First-principles data

| formula | symmetry | system | method | result |
|---|---|---|---|---|
| Cr$_{3}$Ge$_{2}$ | P$\bar{6}$m2, No. 187 | Si-on-Ge substitution (SiGe) (3-fold site), 1 in 12 | r2SCAN meta-GGA | substitution energy -0.46 eV |
| SnSeS | Imma, No. 74 | - | PET-OMAD-S (machine-learned potential) | energy of formation -0.39 eV per atom |